r²SCAN predicts that an In atom (with a share of the trapped electrons; neighbours O at 2.16, 2.22, 2.23 and 2.26 Å; nearest metal Zn at 2.95 Å; 2.74 Å from the defect) at interstitial H (charge -1; as a hydroxyl; nearest metals In at 2.6 Å, In at 2.7 Å, In at 2.9 Å, Ga at 3.1 Å and In at 3.3 Å) in low-density a-InGaZnO₄ model with ρ = 5.53 g·cm⁻³ (remark: such values missed their lab check, which had only other elements; a learned potential made the glass; metals trap two of the electrons, and in HSE06 such forms are almost never as stable as charge +1) has a ¹¹⁵In nuclear quadrupole coupling constant (C_Q) of 145 MHz and a quadrupole asymmetry parameter η of 0.66.